Simulation summary

| formula | symmetry | system | functional | result |
|---|---|---|---|---|
| monoclinic RbAgO<sub>2</sub> (100) surface | C2/c | 9.8 Å thick layer | HISS | calculated minimum direct band gap 3.017 eV |
| tetragonal Hf<sub>2</sub>VC<sub>3</sub> (110) surface | I4/mmm | 6.7 Å thick layer | PBEsol | electronic density of states near the Fermi level (within about 0.2 eV) 0.327 states/eV per atom |